Calculated properties

Task: estimate the rev-vdW-DF2 result for the bond-breaking step Ir(CH$_{2}$CHCH$_{2}$)(CO)$_{3}$* → Ir(CH$_{2}$CHCH)(CO)$_{3}$* + H* on hydrogen-precovered iridium (211), 5.5 H nm⁻² (1.82 nm² cell) (remark: this method missed its lab check on clean surfaces' barriers).
Answer: energy of the transition state relative to the gas-phase reactant -2.40 eV

Q: What does r2SCAN+rVV10//rev-vdW-DF2 give for splitting of Mo(CH$_{2}$CHCH$_{2}$)$_{4}$* into Mo(CH$_{2}$CHCH$_{2}$)$_{3}$* and CH$_{2}$CHCH$_{2}$* on the (110) face of molybdenum with preadsorbed hydrogen at 11.4 × 10¹⁴ cm⁻² (1.75 nm² cell) (remark: the same calculation in rev-vdW-DF2 missed its lab check on clean surfaces' barriers; any barrier to entering the layer is left out)?
A: The energy of the transition state relative to the gas-phase reactant is -0.96 eV.

Q: What does r2SCAN+rVV10//rev-vdW-DF2 give for *Al(CH$_{3}$)$_{3}$ → *Al(CH$_{3}$)$_{2}$ + *CH$_{3}$ on Ru(10$\bar{1}$5) (CH$_{3}$ precoverage 7.4 nm⁻²) (1.35 nm² cell) (remark: the same calculation in rev-vdW-DF2 missed its lab check on clean surfaces' barriers; the layer rearranges into a higher form than its reference, and a lower one may exist; any barrier to entering the layer is left out)?
A: The energy of the transition state relative to the gas-phase reactant is -1.31 eV.

Task: estimate the RPBE//rev-vdW-DF2 result for the elementary step SiH$_{4}$* → SiH$_{3}$* + H* on the Si termination of tetragonal MoSi$_{2}$(112) at 9.7 nm⁻² F precoverage (1.24 nm² cell) (remark: the barrier may be too high, as the path starts above the reactants' lowest state; the surface itself rearranges; the layer rearranges into a higher form than its reference, and a lower one may exist; may include a further rebuilding of the surface).
Answer: energy of the transition state relative to the gas-phase reactant 1.48 eV and energy of the transition state less that on the clean surface, both relative to the gas 0.78 eV

Task: estimate the RPBE//rev-vdW-DF2 result for the elementary step C$_{2}$H$_{6}$* + * → C$_{2}$H$_{5}$* + H* on Rh(100).
Answer: energy of the transition state relative to the gas-phase reactant 0.91 eV

Q: What does r2SCAN+rVV10//rev-vdW-DF2 give for the surface reaction Co(CH$_{2}$CHCH$_{2}$)(CO)$_{3}$_ads → Co(CO)$_{3}$_ads + CH$_{2}$CHCH$_{2}$_ads at the Co/Si-terminated (110) surface of CoSi$_{2}$ (remark: the same calculation in rev-vdW-DF2 missed its lab check; the path may rise further; only an estimate, as no saddle converged; further bonds break past the saddle)?
A: The energy of the transition state relative to the gas-phase reactant is -0.50 eV.

Task: estimate the RPBE//rev-vdW-DF2 result for the reaction Sc(Me-amd)Cp2* → Sc(Me-amd)(Cp)* + (Cp)* on Al/Sc-terminated Al3Sc(111) precovered with 3.4 C2H5 per nm² (2.03 nm² cell, Me-amd: N,N'-dimethylacetamidinate) (remark: any barrier to entering the layer is left out).
Answer: energy of the transition state relative to the gas-phase reactant 2.96 eV

Q: What does optB88-vdW//rev-vdW-DF2 give for Co(CH$_{2}$CHCH$_{2}$)(CO)$_{3}$* → Co(CH$_{2}$CHCH$_{2}$)(CO)$_{2}$* + CO* on N(CH$_{3}$)$_{2}$-precovered (2.6 nm⁻²) Co/Si-terminated CoSi(100) (1.56 nm² cell) (remark: the same calculation in rev-vdW-DF2 missed its lab check on clean surfaces' barriers)?
A: The energy of the transition state relative to the gas-phase reactant is -1.50 eV.